Q: What does r2SCAN ΔSCF on r2SCAN+rVV10 geometries give for a surface O atom (bonded to 2 Hf, and to Zn of the adsorbate; 0.7 Å below the adsorbate-free surface's top heavy atom) beside the adsorbed product of the step O-ZnEt* + H2O → O-Zn(OH)* + C2H6 (earlier: ZnEt2 binds at O-H and loses Et as C2H6) on (-111)-oriented monoclinic HfO2 after surface hydroxylation (2.3 × 10¹⁴ terminal and 2.3 × 10¹⁴ bridging OH groups/cm²) (θ = 0.76 nm⁻²) (remark: its lab check passed, but had no case like this; the product may have lower forms)?
A: The EB(O 1s) (adsorbate-free surface E_vac = 0, calibrated to one experimental line) is 534.71 eV, the binding energy offset of the oxygen 1s photoemission peak from the substrate's own peak is -0.50 eV, the initial-state O 1s chemical shift referenced to the substrate signal is -0.68 eV and the O 1s XPS shift due to final-state effects, measured from the substrate's own peak is 0.18 eV.

Q: What does PBEsol on HSE06 geometries give for Tc replacing Al in alpha-Al2O3 (charge +3, spin 1/2, about C1 symmetry, nucleus: Tc with 6 O at 1.76 to 1.97 Å, part of the defect and with the most spin)?
A: The local spin population from Voronoi analysis is 0.683 electrons.

Q: What does PBEsol on rescaled r2SCAN geometries give for the N-O pair (interstitial N and interstitial O) in Co [Fm-3m] (108-site supercell) (remark: not checked against measurements)?
A: The binding energy Eb in the most energetically favorable arrangement identified (positive values indicate attraction) is -0.048 eV.

Task: estimate the ωB97M-V//r2SCAN+rVV10 result for the etch step *Zn + *SH + HCl(g) → *Zn-Cl + H2S(g) (HCl turning SH into H2S) on zinc-blende ZnS(110) with one H2S per top Zn, two thirds intact and one third split into SH and H (1.22 nm^2 surface supercell) (remark: not checked against measurements; includes a rearrangement after desorption; the product is barely a minimum; the reference surface relaxed to a lower form).
Answer: desorption energy (E_des) of the gas-phase product -0.52 eV

Task: estimate the PBEsol ΔSCF on r2SCAN+rVV10 geometries result for a C atom (in CH3O; bonded to 3 H and O) of reacted MeOH (split into CH3O (on Ta) and H (on Ta)) on bare θ-TaN(0001), ending in Ta (coverage 1.12 per nm²) (remark: its lab check passed, but had no case like this; the surface is metastable, as it has a lower form; other products may be lower).
Answer: C 1s BE (vs. EF, one-point calibration to experiment) 286.37 eV

Task: estimate the LAK on r2SCAN geometries result for an O atom (bonded to 1 In, 1 Ga and 1 Zn; 3.52 Å from the defect) at interstitial H (charge +1; as a hydroxyl; nearest metals Ga at 2.4 Å, In at 2.7 Å, Ga at 3.0 Å, Zn at 3.1 Å and Ga at 3.4 Å) in amorphous indium gallium zinc oxide with an atomic ratio of In:Ga:Zn = 1:4:1 (remark: such values missed their lab check; a learned potential made the glass).
Answer: C_Q (e²qQ/h) of ¹⁷O 4.83 MHz

Task: estimate the HISS result for a Ga dangling bond (backed by three N) near the interface of Al2O3 on Al0.25Ga0.75N(0001) (0.9 Å into the Al0.25Ga0.75N from interface 1, the Ga face, (0001), of Al0.25Ga0.75N against Al2O3, total charge 0, reaction: Ga-H → bare Ga + H on a nearby anion) (remark: one path at one site in one model; not checked against measurements).
Answer: forward activation energy 2.69 eV, ETS − EFS 0.84 eV and energy of the final state relative to the initial state 1.85 eV

Task: estimate the r2SCAN+rVV10 result for a loss peak (mostly the C-H stretch of CH3 bonded to Mo and Si; the lower in wavenumber of 2 such) in the infrared difference spectrum (after less before, reacting groups only, field normal to the surface, 20 cm-1 line width) of the step F* + SiMe3* → SiMe3F (earlier: SiMe3F dissociates at its bond to F) on clean Mo(110) surface (supercell cross-section 1.1 nm²) (remark: not checked against measurements; the product may have lower forms).
Answer: IR intensity loss per cell (equivalent single line of the same peak height) 1.1 km/mol

Q: What does RPBE//rev-vdW-DF2 give for H2O2 coadsorbed with EtCp on Ir(111) (EtCp preadsorbed at 1.9 nm⁻²) (cell cross-section 1.61 nm^2) (remark: the same calculation in rev-vdW-DF2 missed its lab check on clean surfaces; the clean surface's cell may differ in width; it binds differently on the clean surface)?
A: The ΔΔE_ads vs. clean surface (positive = weaker binding) is 0.25 eV.

Task: estimate the PBEsol ΔSCF on r2SCAN+rVV10 geometries result for a Si atom (bonded to H and 3 Cl, and to N of the surface) of intact adsorbed SiHCl3 on bare β-Si3N4 (0001) surface (θ = 0.67 nm⁻²) (remark: its lab check passed, but had no case like this; the surface is metastable, as it has a lower form; at best metastable, as a reacted form is lower; less sure, as electrons probably drifted into a level that the hole pulls down).
Answer: EB(Si 2p3/2) (adsorbate-free surface E_vac = 0, calibrated to one experimental line) 109.15 eV and binding energy offset of the silicon 2p3/2 photoemission peak from the substrate's own peak 2.42 eV

Q: What does r²SCAN give for interstitial S in orthorhombic TiSi2 [Cmcm] (ground-state configuration, S adjacent to 3 Si and 2 Ti)?
A: The smallest ħω of the three localized S modes in a rigid host lattice is 31 meV, the S vibrational energy ħω (middle of three modes, frozen host lattice) is 52 meV and the ħω_max of the three S modes (fixed host) is 66 meV.

Q: What does PBEsol on rescaled r2SCAN geometries give for F bound to the Nb vacancy in tetragonal Nb4N3 [I4/mmm] (lowest-energy Nb site, F coordinated by 5 Nb and 12 N) (remark: not checked against measurements; the lowest interstitial has a host atom off its site, which may take a high barrier to reach)?
A: The Eb of interstitial F to the vacancy (no ZPE, Eb > 0 for attraction) is 1.75 eV and the zero-point-corrected vacancy binding energy E_bind of interstitial F (ZPE from r2SCAN, positive when binding is favorable) is 1.75 eV.

Q: What does r2SCAN+rVV10//rev-vdW-DF2 give for the step HfCl4* + SiCl3* → HfCl3* + SiCl4* on the Si-terminated (210) facet of HfSi (axes b < c < a) (remark: this method puts whole depositions too far uphill)?
A: The ΔE_rxn (species adsorbed separately) is 2.19 eV.

Task: estimate the r2SCAN+rVV10 result for a neutral Bi atom on Si's site in otherwise bare Si(001)-2×1 surface with a full top layer of As atoms (periodic surface cell, 2.36 nm²) (remark: this method missed its lab check).
Answer: energy of the atom in the second layer relative to the ninth layer -0.78 eV, segregation energy from layer 9 to layer 3 (between dimer rows), negative if favorable -0.32 eV, ΔE_seg (L9 → L4, trough site between dimer rows), <0 favourable -0.26 eV, segregation energy from layer 9 to layer 4 (beneath a dimer row), negative if favorable 0.28 eV and E_seg, 9th → 6th layer (negative if favorable) -0.01 eV

Task: estimate the r²SCAN result for Hf diffusion in bulk hcp Ru (remark: this method missed its lab check).
Answer: migration energy of the Hf–vacancy pair on Ru sites 2.36 eV

Q: What does PBEsol on rescaled r2SCAN geometries give for a freestanding 1.65-nm-diameter nanowire oriented along the [100] direction of tetragonal NbAs [I41md] (42 atoms per unit cell, composition Nb21As21) (remark: not checked against measurements; partly reconstructed from the ideal cut)?
A: The E − E_bulk per atom at 0 K is 0.569 eV/atom and the excess energy per unit nominal surface area at 0 K is 2.16 J/m^2.